DFT results

r2SCAN gives the (S_As + V_Ga) complex in CuAu-I ordered InGaAs2 (In/Ga ordered on alternating (001) planes (real alloy mostly random), charge state -2, Cs symmetry) a length of the S–Ga bond at the defect center in a supercell of 64 lattice sites with single-k-point sampling of 2.364 Å and a net μ_spin of 0 Bohr magnetons.